DFT results

* La4Bi3Te (#13): r²SCAN+SOC density of states within about 0.4 eV of the Fermi level 0.364 states/eV per atom